According to LAK, cubic PbCsF3 in Pm-3m, no. 221 has a calculated band gap of 3.2 eV.
At the PBE level, VZr3N4 in Pm-3m, no. 221 (-0.5% biaxial strain in the (001) plane) shows a magnetic moment of 0.0 μB/atom.
At the TASK level, ordered Al0.5Ga0.5N in P3m1, no. 156 (-1.5% uniaxial strain along [1-100], other dimensions held) shows a directionally averaged hole effective mass (harmonic mean) of 0.641 m₀.
According to PBEsol, AlIn3Sc3N7 in Cm, no. 8 (+1% biaxial strain in the (001) plane) has a directionally averaged hole effective mass (harmonic mean) of 0.743 m₀, a ΔE vs. the undeformed cell of 2.803 meV per atom and a mean biaxial stress (tension positive) of 4.168 GPa.